First-principles data

rubidium cobalt neptunium nitride (RbCoNpN3) (space group No. 2) was studied in DFT (r2SCAN), where its m_e* (DOS) equals 3.1 mₑ, its effective density of states in the conduction band at room temperature equals 1.4e+20 cm^-3, its energy difference from the first conduction band to the next with the same spin equals 0.21 eV, its hole eff. mass equals 1.0 mₑ, its density of states effective mass of holes equals 3.2 mₑ and its N_V (300 K) equals 1.5e+20 cm^-3.

Within r²SCAN+U, Ac2MgMoO6 (space group P-1) is found to have a m_e* (DOS) of 3.9 mₑ, an effective density of states in the conduction band at room temperature of 1.9e+20 cm^-3, an energy difference from the first conduction band to the next with the same spin of 0.98 eV, a hole eff. mass of 9.1 mₑ, a density of states effective mass of holes of 12 mₑ and a N_V (300 K) of 1e+21 cm^-3.

Within DFT (r2SCAN), calcium ytterbium oxide (CaYb2O4) (space group No. 62) is found to have a m_e* (DOS) of 13 mₑ, an effective density of states in the conduction band at room temperature of 1.2e+21 cm^-3, an energy difference from the first conduction band to the next with the same spin of 0.00 eV, an energy distance to the bottom of the conduction band of opposite spin of 3.05 eV, a hole eff. mass of 3.9 mₑ and a density of states effective mass of holes of 2.6 mₑ.

Within r²SCAN+rVV10, calcium magnesium iodide (Ca2MgI6) (space group No. 162) is found to have a m_e* (DOS) of 1.4 mₑ, an effective density of states in the conduction band at room temperature of 4.1e+19 cm^-3, an energy separation to the next conduction band of 0.48 eV, a hole eff. mass of 0.93 mₑ, a density of states effective mass of holes of 1.4 mₑ and a N_V (300 K) of 4e+19 cm^-3.

lead ytterbium fluoride (PbYbF6) (space group No. 12) was studied in DFT (r2SCAN), where its m_e* (DOS) equals 3.7 mₑ, its effective density of states in the conduction band at room temperature equals 1.8e+20 cm^-3, its energy difference from the first conduction band to the next with the same spin equals 0.05 eV, its energy distance to the bottom of the conduction band of opposite spin equals 0.59 eV, its hole eff. mass equals 7.4 mₑ and its density of states effective mass of holes equals 6.9 mₑ.

Within DFT (r2SCAN), Mn2GeSe4 olivine is found to have a m_e* (DOS) of 1.1 mₑ, an effective density of states in the conduction band at room temperature of 3.1e+19 cm^-3, an energy difference from the first conduction band to the next with the same spin of 0.18 eV, a hole eff. mass of 0.81 mₑ, a density of states effective mass of holes of 1.6 mₑ and a N_V (300 K) of 5.3e+19 cm^-3.

Within r²SCAN+U, Li3Mn2HP4O14 (space group No. 1) is found to have a m_e* (DOS) of 0.64 mₑ, an effective density of states in the conduction band at room temperature of 1.3e+19 cm^-3, an energy difference from the first conduction band to the next with the same spin of 0.45 eV, a density of states effective mass of holes of 15 mₑ, a N_V (300 K) of 1.4e+21 cm^-3 and a valence-band separation E_v1 − E_v2 within the VBM spin channel of 0.17 eV.

Within DFT (r2SCAN), zirconium titanium iridium antimonide (ZrTiIr2Sb2) (space group No. 6) is found to have a m_e* (DOS) of 0.71 mₑ, an effective density of states in the conduction band at room temperature of 1.5e+19 cm^-3, an energy separation to the next conduction band of 0.09 eV, a hole eff. mass of 0.78 mₑ, a density of states effective mass of holes of 2.6 mₑ and a N_V (300 K) of 1.1e+20 cm^-3.

Si3H (space group R-3m) was studied in r²SCAN+rVV10, where its m_e* (DOS) equals 2.4 mₑ, its effective density of states in the conduction band at room temperature equals 9.2e+19 cm^-3, its energy separation to the next conduction band equals 0.45 eV, its hole eff. mass equals 0.52 mₑ, its density of states effective mass of holes equals 1.9 mₑ and its N_V (300 K) equals 6.5e+19 cm^-3.

GaSr2BaO4F (space group No. 140) was studied in DFT (r2SCAN), where its m_e* (DOS) equals 0.41 mₑ, its effective density of states in the conduction band at room temperature equals 6.6e+18 cm^-3, its energy separation to the next conduction band equals 1.10 eV, its hole eff. mass equals 3.1 mₑ, its density of states effective mass of holes equals 6.1 mₑ and its N_V (300 K) equals 3.8e+20 cm^-3.

mercury beryllium selenide (HgBeSe2) (space group No. 122) was studied in DFT (r2SCAN), where its m_e* (DOS) equals 0.15 mₑ, its effective density of states in the conduction band at room temperature equals 1.5e+18 cm^-3, its energy separation to the next conduction band equals 0.85 eV, its hole eff. mass equals 0.69 mₑ, its density of states effective mass of holes equals 0.82 mₑ and its N_V (300 K) equals 1.9e+19 cm^-3.

Within DFT (r2SCAN), magnesium palladium fluoride (MgPd2F8) (space group No. 12) is found to have a m_e* (DOS) of 9.2 mₑ, an effective density of states in the conduction band at room temperature of 6.9e+20 cm^-3, an energy difference from the first conduction band to the next with the same spin of 0.13 eV, a hole eff. mass of 5.1 mₑ, a density of states effective mass of holes of 5.5 mₑ and a N_V (300 K) of 3.2e+20 cm^-3.

cesium potassium gold fluoride (Cs2KAuF6) (space group No. 225) was studied in DFT (r2SCAN), where its m_e* (DOS) equals 24 mₑ, its effective density of states in the conduction band at room temperature equals 2.9e+21 cm^-3, its energy difference from the first conduction band to the next with the same spin equals 0.00 eV, its density of states effective mass of holes equals 35 mₑ, its N_V (300 K) equals 5.2e+21 cm^-3 and its valence-band separation E_v1 − E_v2 within the VBM spin channel equals 0.00 eV.

RbAtBr2 (space group No. 166) was studied in r²SCAN+rVV10, where its m_e* (DOS) equals 0.98 mₑ, its effective density of states in the conduction band at room temperature equals 2.4e+19 cm^-3, its energy separation to the next conduction band equals 2.36 eV, its hole eff. mass equals 2.9 mₑ, its density of states effective mass of holes equals 4.6 mₑ and its N_V (300 K) equals 2.4e+20 cm^-3.

K2ThO3 (space group C2/m) was studied in DFT (r2SCAN), where its m_e* (DOS) equals 0.51 mₑ, its effective density of states in the conduction band at room temperature equals 9.2e+18 cm^-3, its energy separation to the next conduction band equals 1.08 eV, its hole eff. mass equals 7.2 mₑ, its density of states effective mass of holes equals 11 mₑ and its N_V (300 K) equals 9.3e+20 cm^-3.

Within r²SCAN+U, KNiFeP2O8 (space group No. 14) is found to have a m_e* (DOS) of 14 mₑ, an effective density of states in the conduction band at room temperature of 1.3e+21 cm^-3, an energy difference from the first conduction band to the next with the same spin of 0.00 eV, an energy distance to the bottom of the conduction band of opposite spin of 1.50 eV, a hole eff. mass of 7.0 mₑ and a density of states effective mass of holes of 4.5 mₑ.

Within r²SCAN+rVV10, MgSr2AsP (space group No. 36) is found to have a m_e* (DOS) of 0.51 mₑ, an effective density of states in the conduction band at room temperature of 9.3e+18 cm^-3, an energy separation to the next conduction band of 0.67 eV, a hole eff. mass of 0.76 mₑ, a density of states effective mass of holes of 0.91 mₑ and a N_V (300 K) of 2.2e+19 cm^-3.

Within DFT (r2SCAN), palladium iridium oxide (PdIr2O6) (space group No. 150) is found to have a m_e* (DOS) of 3.2 mₑ, an effective density of states in the conduction band at room temperature of 1.5e+20 cm^-3, an energy difference from the first conduction band to the next with the same spin of 0.06 eV, an energy distance to the bottom of the conduction band of opposite spin of 0.05 eV, a hole eff. mass of 2.9 mₑ and a density of states effective mass of holes of 4.0 mₑ.

cesium potassium samarium chloride (Cs2KSmCl6) (space group No. 225) was studied in r²SCAN+rVV10, where its m_e* (DOS) equals 3.8 mₑ, its effective density of states in the conduction band at room temperature equals 1.9e+20 cm^-3, its energy separation to the next conduction band equals 0.00 eV, its hole eff. mass equals 3.1 mₑ, its density of states effective mass of holes equals 11 mₑ and its N_V (300 K) equals 8.8e+20 cm^-3.

Within r²SCAN+rVV10, C14H10F6N2 (space group No. 2) is found to have a m_e* (DOS) of 11 mₑ, an effective density of states in the conduction band at room temperature of 9.5e+20 cm^-3, an energy separation to the next conduction band of 0.19 eV, a hole eff. mass of 23 mₑ, a density of states effective mass of holes of 12 mₑ and a N_V (300 K) of 9.8e+20 cm^-3.

Within r²SCAN+rVV10, TcC3O3Cl (space group No. 217) is found to have a m_e* (DOS) of 5.7 mₑ, an effective density of states in the conduction band at room temperature of 3.4e+20 cm^-3, an energy separation to the next conduction band of 0.00 eV, a hole eff. mass of 36 mₑ, a density of states effective mass of holes of 28 mₑ and a N_V (300 K) of 3.7e+21 cm^-3.

Within r²SCAN+rVV10, lanthanum selenide (La10Se19) (space group No. 86) is found to have a m_e* (DOS) of 0.45 mₑ, an effective density of states in the conduction band at room temperature of 7.5e+18 cm^-3, an energy separation to the next conduction band of 0.21 eV, a hole eff. mass of 0.66 mₑ, a density of states effective mass of holes of 3.4 mₑ and a N_V (300 K) of 1.6e+20 cm^-3.

Within DFT (r2SCAN), NaNi2S3 (space group P-3m1) is found to have a m_e* (DOS) of 3.8 mₑ, an effective density of states in the conduction band at room temperature of 1.8e+20 cm^-3, an energy separation to the next conduction band of 0.79 eV, a hole eff. mass of 3.7 mₑ, a density of states effective mass of holes of 4.7 mₑ and a N_V (300 K) of 2.5e+20 cm^-3.

magnesium nickel iron oxide (Mg6NiFeO8) (space group No. 47) was studied in r²SCAN+U, where its m_e* (DOS) equals 2.5 mₑ, its effective density of states in the conduction band at room temperature equals 1e+20 cm^-3, its energy difference from the first conduction band to the next with the same spin equals 0.32 eV, its hole eff. mass equals 20 mₑ, its density of states effective mass of holes equals 16 mₑ and its N_V (300 K) equals 1.6e+21 cm^-3.